The Ba(Mg)⁰ defect in Ba₂Mg₃Al in R3̄m, #166 (supercell size: 24 atoms, reference: pure elements) was studied in DFT-PBEsol, where its defect formation energy equals 0.65 eV. Within DFT (r2SCAN), a Pd₃InSn(1 0 0) slab in C2/m, #12 (9.7-Å-thick slab) is found to have a surface energy of 0.90 J/m². Ti₄Co₃Pt in C2/m, #12 was studied in optPBE-vdW, where its theoretical band gap equals 0.00 eV. a CaZn(112̄0) slab in R3̄m, #166 (8.7-Å-thick slab) was studied in DFT (r2SCAN), where its work function equals 3.24 eV. Within DFT-PBEsol, the Zn(Sn)⁰ defect in Nb₄ZnSnC₂ in P6̄m2, #187 (supercell size: 32 atoms, reference: pure elements) (remark: doubtful) is found to have a defect formation energy of -0.16 eV. Within SG4, a Nb₂Mo(1 0 0) slab in I4/mmm, #139 (8.0-Å-thick slab) is found to have a work function of 3.69 eV. Within hybrid DFT (HSE06), a neutral Au vacancy (next to 12 Cu) in Au3Cu8 in C2/m (33-atom cell) is found to have a density of states within about 0.4 eV of the Fermi level of 0.236 states/eV per atom. Within DFT-PBEsol, the Liᵢ⁰ defect in Cs₃Na₃As₂ in R3̄m, #166 (supercell size: 32 atoms, reference: pure elements) is found to have a defect formation energy of 0.12 eV. Within DFT-PBEsol, Zr3SiN in Cmcm (remark: without LO-TO splitting) is found to have a top optical phonon of 566 cm⁻¹. A sheet of Mn2SnS6 in C2/m (1 layer) was studied in PBEsol+SOC, where its electron affinity equals 5.86 eV. an AuAg₂In(1 0 0) slab in I4̄m2, #119 (6.3-Å-thick slab) was studied in hybrid DFT (HSE06) (remark: doubtful: it includes the strain energy of another functional's geometry), where its surface energy equals 0.82 J/m². The V(In)⁰ defect (site 1 of 2) in ScInGaN₃ in C2, #5 (36-atom supercell) was studied in r2SCAN+D3(BJ)-ATM, where its theoretical widest gap near the Fermi level equals 2.076 eV and its theoretical gap between filled and empty levels equals 0.000 eV.